| Crystal | Symmetry | Case | Theory | Remark | Result |
|---|---|---|---|---|---|
| Mg₂RhAu | #225 | - | PBEsol+DMFT | - | max. long-lived d moment (PM state) 0.080 μ_B; largest equal-time local magnetic moment of any d shell 0.951 μ_B; effective mass enhancement 1.081 |
| Ag₃Cu₇ | #99 | (110) surface plane, slab thickness = 5.8 Å | r2SCAN meta-GGA | - | average nearest-neighbor distance 2.516 angstrom; film thickness measured between the outermost atomic centers 4.117 angstrom; shortest interatomic distance 2.389 angstrom |
| MnFePd₃Ni₃ | #99 | Cu-on-Mn substitution, 1 in every 4 substituted | r2SCAN meta-GGA | doubtful: it includes the strain energy of another functional's geometry | ΔE_sub 1.14 eV |
| CaLa₂Pt₂PdSn₃ | #38 | - | PET-OMat-S (machine-learned potential) | without LO-TO splitting | highest Γ-point phonon frequency 180 cm-1 |
| Ti2AlC MAX phase | P63/mmc | Sb substituting for Al, 1 in 8 | r2SCAN meta-GGA | - | lattice parameter along the a axis 3.069 angstrom; unit-cell parameter c 13.67 angstrom; mean distance between the dopant and its 12 nearest neighbours 2.982 angstrom; change in cell volume per atom 0.547 % |
| Mn | Cmcm | neutral B interstitial, 24-atom cell, from the pure elements | HSE06 hybrid DFT | doubtful: it includes the strain energy of another functional's geometry | defect formation enthalpy ΔHf -0.14 eV |
| Ir₃Rh₃Al₈ | #6 | - | r²SCAN+rVV10 | - | electronic density of states near the Fermi level (within about 0.4 eV) 0.387 states/eV per atom |
| Pt3Ni | P-6m2 | neutral Ni vacancy, 36-atom cell, Pt-rich | MACE-MPA-0 (machine-learned potential) | - | defect formation enthalpy ΔHf 1.10 eV |